1. BH3 on an otherwise clean Ir(111) surface, non-dissociative adsorption, θ = 0.98 nm⁻²: rev-vdW-DF2 (remark: the same calculation in r2SCAN+rVV10 missed its lab check; counts from the monomer, though the vapour can be largely dimers; at best metastable, as a reacted form is lower in r2SCAN+rVV10) ΔE_ads (negative means binding) -2.62 eV
2. an O vacancy with added 2 H near the interface of amorphous HfO2 on amorphous InGa3Zn2O8, 6.3 Å into the amorphous InGa3Zn2O8 from interface 1: DFT-r2SCAN (remark: one site in one model; the passivant doesn't stay bonded at the defect; the defect moves or rebonds away from this site; this method missed its lab check) O–H separation at charge state +4 0.982 Å, ν̃_harm(O-H), charge state +4 3423 1/cm, fundamental O-H stretch frequency (anharmonic), charge state +4 3176 1/cm, O-D stretch frequency in the harmonic approximation, charge state +4 2492 1/cm, anharmonic O-D LVM wavenumber, q = +4 2361 1/cm